First-principles data

We ran HSE06 + SOC on the GaAsSb (Sb content 62.5%)/InGaAs (In content 18.75%) interface, pseudomorphic on InP(001) and found that its Ec(In₀.₁₈₇₅Ga₀.₈₁₂₅As) - Ec(GaAs₀.₃₇₅Sb₀.₆₂₅) is -0.421 eV, its Ev(GaAs₀.₃₇₅Sb₀.₆₂₅) - Ev(In₀.₁₈₇₅Ga₀.₈₁₂₅As) is 0.399 eV, its computed band gap Eg of GaAs₀.₃₇₅Sb₀.₆₂₅ is 0.648 eV and its computed band gap Eg of In₀.₁₈₇₅Ga₀.₈₁₂₅As is 0.626 eV.
We ran DFT-r2SCAN on V₃Pd on top of Ge(100) and found that its γ_int is 0.59 J m⁻².
We ran r2SCAN+rVV10 with HSE06 band edges on a ScPd₃(100) contact on Ba₂In₂O₅(100) (remark: this method failed a lab check: a barrier's change between two metals on one substrate) and found that its ΦBn is 0.49 eV and its ΦBp is 1.69 eV.
When Fm-3m HfN(100) on I4/mmm MoSi2(001) is calculated with r2SCAN+rVV10, the W_sep is 2.94 J m⁻², the minimum interfacial distance is 1.86 Å and the Φ(HfN) − Φ(MoSi₂) is -2.37 eV.